First-principles data

Q: What does r²SCAN give for Ga4P2SbAs [#6]?
A: The electron effective mass is 0.10 electron masses.

Q: What does r²SCAN give for SnZn2SiN4 [#31]?
A: The electron effective mass is 0.22 electron masses.

Task: estimate the mTASK result for GaAlTe5 [#82].
Answer: electron effective mass 0.43 electron masses

Q: What does HISS give for a sheet of HfTiSnS6 [Cm] (1 layer)?
A: The electron effective mass is 0.49 electron masses.

Q: What does r2SCAN-L give for PdNaKS2 [#36]?
A: The electron effective mass is 0.79 electron masses.

Task: estimate the r²SCAN result for Sn2Si5 [#12] (remark: doubtful: the gap is so narrow that the bands may be inverted).
Answer: electron effective mass 0.31 electron masses

Task: estimate the mTASK result for CaSrNaKBr6 [#146] (remark: doubtful).
Answer: electron effective mass 2.83 electron masses

Task: estimate the N12 result for SrBa2B2O6 [#12].
Answer: electron effective mass 0.66 electron masses